{"compound": "Hf3TiN", "space_group": "Amm2", "method": "r2SCAN", "mean distance from Hf to its nearest neighbour [Å]": 2.229}
{"compound": "Hf3TaS2Te5Se", "space_group": "Pm", "method": "r²SCAN+D3(BJ)", "mean distance from Hf to its nearest neighbour [Å]": 2.532}